HSE06 predicts that TlNdSe2 in R-3m has a undoped conductivity over relaxation time (a, 900 K) of 0.00030 ×10¹⁸ per Ω m s and a undoped conductivity over relaxation time (c, 900 K) of 0.00034 ×10¹⁸ per Ω m s.